ScRhPtZn (F-43m, No. 216) was studied in r²SCAN, where its E_form equals -0.94 eV/atom.

When Sc2O2S (P63/mmc) is measured, the formation enthalpy is -1828 kJ/mol (hexagonal, 298 K). Sc2O2S (P63/mmc, No. 194) was studied in r²SCAN, where its E_form equals -3.34 eV/atom.